At the HSE06-D3(BJ)//r2SCAN+rVV10 level, the etch step (*O)2Si(CH3)2 + HF(g) → (*O)2SiF(CH3) + CH4(g) (HF replacing CH3) on amorphous SiO2 with a surface Si-CH3 density of 4.1 nm⁻² (at the Si that starts bonded to O at 1.64, O at 1.65, C at 1.84 and C at 1.85 Å, whose 1.84 Å bond breaks, 1.45 nm² cell) (remark: one patch of a glass that a learned potential made; one site of one small amorphous model) shows a calculated pre-reaction bandgap of the thin slab with surface states of 6.96 eV, a highest occupied level of the slab relative to the vacuum level before reaction of -7.94 eV, a LUMO level of the slab before the etch step (E_vac = 0) of -0.98 eV and a calculated thin-slab band gap including surface states at the transition state of 7.33 eV.